Calculated properties

Calculations on the band of the O-H stretch of hydrogen-bonded OH bonded to Si (one mode per cell) at the reacting site before the step Ga-O-H* + HfCl4 → Ga-O-HfCl3* + HCl (earlier: GaMe3 binds at O-H and loses Me as CH4, then H2O replaces the grafted group's Me with OH, releasing CH4 (twice)) on α-cristobalite SiO₂(101) with a single-silanol density of 4.9 nm⁻² (1.6 nm² per periodic cell) with r²SCAN+rVV10 yield an average bond length for the stretching mode of 0.974 Å, an interatomic force constant along the bond axis, from the Cartesian Hessian of 44.0 eV/Å² and a length of the H···O hydrogen bond of 1.96 Å.
Calculations on the band of the C-H stretch of CH3 bonded to N (mixed with the antisymmetric C-H stretch of CH3 bonded to N; the 3rd highest in wavenumber of 7 such; one mode per cell) at the reacting site after the step Ta(NMe2)5 → Ta(NMe2)4* + NMe2* on clean (0001) surface of ruthenium (1.0 nm² per periodic cell) with DFT-PBEsol (remark: another conformer than in r2SCAN+rVV10; the product may have lower forms) yield an average bond length for the stretching mode of 1.113 Å.
With rev-vdW-DF2, we obtain for the band of the symmetric C-H stretch of CH3 bonded to C (one mode per cell) at the reacting site after the step N-Hf(NH2)(NEtMe)2* + NH3 → N-Hf(NH2)2(NEtMe)* + HNEtMe (earlier: Hf(NEtMe)4 binds at N-H and loses NEtMe as HNEtMe, then NH3 replaces the grafted group's NEtMe with NH2, releasing HNEtMe) on β-Si₃N₄(0001) with NH₂ and NH coverages of 6.0 and 6.0 nm⁻² (1.5 nm² per periodic cell) (remark: the product may have lower forms) an average bond length for the stretching mode of 1.102 Å.
Calculations on the band of the Ge-C stretch of CH3 bonded to Ge (mixed with the twist of GeH2 bonded to C and Si; 2 modes per cell) at the reacting site after the step GeH3CH3(g) → GeH2CH3* + H* (at the two atoms of one dimer (bare Si and bare Si)) on (2×1) reconstruction of clean Si(001) (2.4 nm² per periodic cell) with r²SCAN+rVV10 (remark: the product may have lower forms) yield an average bond length for the stretching mode of 1.954 Å, an interatomic force constant along the bond axis, from the Cartesian Hessian of 12.4 eV/Å² and a share of the assigned vibration in the band of 46 %.
With DFT-PBEsol, we obtain for the band of the Mo-Cl stretch of Cl bonded to Mo (mixed with the Hf-O stretch of O bonded to Hf and Mo; Hf-O stretch of OH bonded to two Hf; 2 modes per cell) at the reacting site after the step O-H* + MoO2Cl2 → O-MoO2Cl* + HCl on hydroxylated m-HfO₂(-111) with 2.3 terminal and 2.3 bridging OH groups per nm² (1.3 nm² per periodic cell) (remark: the product may have lower forms) an average bond length for the stretching mode of 2.262 Å.
Calculations on the band of the symmetric Mo-N stretch of NH2 bonded to two Mo (2 modes per cell) at the reacting site after the step N2H4 → NH2* + NH2* (N2H4 dissociates at its N-N bond) on bare Mo(110) (1.1 nm² cell) with DFT-PBEsol (remark: the product may have lower forms) yield an average bond length for the stretching mode of 2.159 Å.